Computed values

Formula; Case; Functional; Remark; Result
amorphous HfO2 with 6.7 OH per nm²; reaction O-H* + Hf(OiPr)4 → O-Hf(OiPr)3* + iPrOH (Hf(OiPr)4 = tetraisopropoxohafnium), 2.39 nm² cell, gas at 10 Pa; transition-state theory on r²SCAN+rVV10; "not checked against measurements; one patch of a glass that a learned potential made"; "−kB d ln k_des/d(1/T) of the gaseous product at 250 °C 0.76 eV; log10(ν_des / s⁻¹) of the gaseous product at 250 °C 17.4; log10 of the rate coefficient for desorption of the gaseous product in s⁻¹ at 250 °C 10.1"
amorphous SiO2 with 4.1 OH/nm²; reaction O-H* + Ni(dmap)2 → O-Ni(dmap)* + Hdmap (Ni(dmap)2 = bis(1-dimethylamino-2-propoxo)nickel), lateral cell area 1.45 nm², under 10 Pa of gas; transition-state theory on HSE06-D3(BJ)//r²SCAN+rVV10; "not checked against measurements; one patch of a glass that a learned potential made; the slab has a lower form; with estimated vibrations"; "−kB d ln k_des/d(1/T) of the gaseous product at 250 °C 1.24 eV; log10 of the rate coefficient for desorption of the gaseous product in s⁻¹ at 250 °C 7.9"